First-principles data

r2SCAN-D4//ωB97X-D3(BJ) run on gaseous SnMe3(SiH3), name: trimethyl(silyl)tin (remark: not checked against measurements; the ion is at best metastable) finished: adiabatic electron affinity = -0.07 eV, anion vertical detachment energy = 1.02 eV
PBE0-D3(BJ)//ωB97X-D3(BJ) run on gaseous CH3OO, name: methylperoxyl radical (remark: this method's mean absolute error is over its lab check's limit) finished: adiabatic electron affinity = 0.87 eV
PBE0-D3(BJ)//ωB97X-D3(BJ) run on gaseous BHCl2, name: dichloroborane (remark: not checked against measurements) finished: adiabatic electron affinity = 0.33 eV, anion vertical detachment energy = 1.32 eV
r2SCAN-D4//ωB97X-D3(BJ) run on gaseous SiF4(NHMe2), name: (dimethylamine)tetrafluorosilicon (remark: not checked against measurements; the ion is at best metastable; a dipole-bound anion wouldn't show in this basis) finished: adiabatic electron affinity (the anion is in loosely held pieces) = -0.44 eV
PBE0-D3(BJ)//ωB97X-D3(BJ) run on gaseous MnCl(CO), name: carbonylchloromanganese (remark: not checked against measurements; the ion may have a lower form) finished: adiabatic electron affinity = 1.22 eV, anion vertical detachment energy = 1.53 eV
ωB97M-V//ωB97X-D3(BJ) run on gaseous CHF2CF2CHF2, name: 1,1,2,2,3,3-hexafluoropropane (remark: not checked against measurements; the ion is at best metastable) finished: adiabatic electron affinity (the anion is in loosely held pieces) = -0.08 eV
r2SCAN-D4//ωB97X-D3(BJ) run on gaseous Hf(NH2)(NMe2)3, name: amidotris(dimethylamido)hafnium (remark: not checked against measurements; the ion is at best metastable) finished: adiabatic electron affinity = -0.60 eV, anion vertical detachment energy = 0.49 eV
r2SCAN-D4//ωB97X-D3(BJ) run on gaseous CuCl(PMe3), name: chloro(trimethylphosphine)copper (remark: not checked against measurements; the ion is at best metastable; a dipole-bound anion wouldn't show in this basis) finished: adiabatic electron affinity = -0.49 eV
ωB97M-V//ωB97X-D3(BJ) run on gaseous SiCl(PH3), name: chloro(phosphine)silicon (remark: not checked against measurements; a ground state's spin is unsure) finished: adiabatic electron affinity = 0.83 eV
r2SCAN-D4//ωB97X-D3(BJ) run on gaseous TaMeCl3, name: trichloro(methyl)tantalum (remark: not checked against measurements; a ground state's spin is unsure) finished: adiabatic electron affinity = 1.29 eV, anion vertical detachment energy = 1.76 eV
ωB97M-V//ωB97X-D3(BJ) run on gaseous FeCpEt(CO), name: carbonyl(cyclopentadienyl)(ethyl)iron (remark: not checked against measurements; the double hybrid and the other functionals disagree; a ground state's spin is unsure) finished: adiabatic electron affinity (the anion is rearranged) = 0.97 eV
B2GP-PLYP-D3(BJ)//ωB97X-D3(BJ) run on gaseous BMeCl2, name: dichloro(methyl)borane (remark: not checked against measurements; the ion is at best metastable) finished: adiabatic electron affinity = 0.00 eV, anion vertical detachment energy = 1.12 eV
ωB97M-V//ωB97X-D3(BJ) run on gaseous SnH(CO), name: carbonylhydridotin (remark: not checked against measurements) finished: adiabatic electron affinity = 1.13 eV
ωB97M-V//ωB97X-D3(BJ) run on gaseous BH3(OH2), name: aquatrihydridoboron (remark: not checked against measurements; the ion is at best metastable; a dipole-bound anion wouldn't show in this basis) finished: adiabatic electron affinity (the anion is in loosely held pieces) = -0.03 eV
B2GP-PLYP-D3(BJ)//ωB97X-D3(BJ) run on gaseous TeMe2, name: dimethyltellurium (remark: not checked against measurements; the ion is at best metastable) finished: adiabatic electron affinity = -0.49 eV, anion vertical detachment energy = 0.30 eV
CCSD(T)//ωB97X-D3(BJ) run on gaseous TiCl3I, name: trichloroiodotitanium (remark: not checked against measurements; a large triples correction) finished: adiabatic electron affinity = 2.80 eV
ωB97M-V//ωB97X-D3(BJ) run on gaseous TiI2, name: titanium diiodide (remark: not checked against measurements; a ground state's spin is unsure) finished: adiabatic electron affinity = 1.67 eV
ωB97M-V//ωB97X-D3(BJ) run on gaseous PH(OSiMe3), name: hydrido(trimethylsiloxo)phosphorus (remark: not checked against measurements) finished: adiabatic electron affinity = 0.91 eV
ωB97M-V//ωB97X-D3(BJ) run on gaseous iPr-amd, name: the neutral radical of the N,N'-diisopropylacetamidinato ligand finished: adiabatic electron affinity = 1.90 eV
r2SCAN-D4//ωB97X-D3(BJ) run on gaseous NbS, name: niobium monosulfide (remark: not checked against measurements; a ground state's spin is unsure) finished: adiabatic electron affinity = 1.01 eV, anion vertical detachment energy = 1.01 eV
CCSD(T)//ωB97X-D3(BJ) run on gaseous ZrCp(OH), name: (cyclopentadienyl)(hydroxo)zirconium (remark: not checked against measurements; a ground state's spin is unsure) finished: adiabatic electron affinity = 0.30 eV, anion vertical detachment energy = 0.37 eV
CCSD(T)//ωB97X-D3(BJ) run on gaseous NiPr, name: isopropylnitrene finished: adiabatic electron affinity = 0.32 eV
ωB97M-V//ωB97X-D3(BJ) run on gaseous TiCl3(CO), name: carbonyltrichlorotitanium (remark: not checked against measurements) finished: adiabatic electron affinity = 2.71 eV
PBE0-D3(BJ)//ωB97X-D3(BJ) run on gaseous TeO2Cl, name: chlorodioxotellurium (remark: this method's mean absolute error is over its lab check's limit) finished: adiabatic electron affinity = 4.33 eV